Al2Zr9Sc in P4/mmm | r2SCAN | mass density 5.83 g/cm³ | E_hull (compound itself excluded from the hull) 39 meV per atom | cohesive energy E_c 5.37 eV per atom | density of states at the Fermi level 1.04 per eV per atom
Pb2S5 in P1 | HSE06 with spin-orbit coupling where it matters, at 300 K | HSE06 hole DOS mass 0.83 mₑ